Computed values

RPBE ΔSCF on r2SCAN+rVV10 geometries gives a surface Co atom (bonded to 9 Co, and to F of the adsorbate; 0.1 Å above the adsorbate-free surface's top heavy atom; one of 3 alike) beside intact adsorbed MoF6 on bare Co(0001) (coverage 1.19 per nm²) (remark: its lab check passed, but had no case like this; its calibration, in a metal, may not carry over; at best metastable, as a reacted form is lower; about the mean of a spin-split line) a binding energy of the Co 2p3/2 photoemission line (zero at the Fermi level, calibrated using one measured line) of 778.12 eV.